Computed values

Compound & Space group & Theory & Result & expt. \\
\hline
BaYCuTe3 & Cmcm & r2SCAN+rVV10 & volumetric mass density 6.03 g/cm³; ΔE vs. competing phases -34 meV per atom; cohesive energy per atom 4.52 eV per atom & - \\
Ba15Be4O12Te7 & P-3m1 & DFT (r2SCAN) & volumetric mass density 4.85 g/cm³; cohesive energy per atom 5.08 eV per atom & - \\
CdZnGeSe4 & I-4 & r2SCAN+rVV10 & volumetric mass density 5.36 g/cm³; ΔE vs. competing phases 20 meV per atom; cohesive energy per atom 3.11 eV per atom & - \\
LiMg2In2 & R-3m, no. 166 & r2SCAN+rVV10 & volumetric mass density 4.32 g/cm³; ΔE vs. competing phases 121 meV per atom; cohesive energy per atom 2.21 eV per atom; density of states at the Fermi level 0.40 per eV per atom & - \\
ScGeS3 & P-31m & r2SCAN+rVV10 & volumetric mass density 3.23 g/cm³; ΔE vs. competing phases 56 meV per atom; cohesive energy per atom 4.73 eV per atom & - \\
TlHCO2 & Pnna, no. 52 & DFT (r2SCAN) & volumetric mass density 5.32 g/cm³; ΔE vs. competing phases 106 meV per atom; cohesive energy per atom 4.49 eV per atom & - \\
SrBi3 & Pm-3n, no. 223 & DFT (PBE) & volumetric mass density 8.81 g/cm³; ΔE vs. competing phases 180 meV per atom; cohesive energy per atom 2.57 eV per atom; density of states at the Fermi level 0.63 per eV per atom & - \\
alpha-V2O5 & Pmmn, no. 59 & DFT (r2SCAN) & volumetric mass density 3.39 g/cm³; ΔE vs. competing phases 9 meV per atom; cohesive energy per atom 5.83 eV per atom & density = 3.357 g/cm³, cohesive energy = 3802 kJ/mol (orthorhombic, atomization energy at 0 K) \\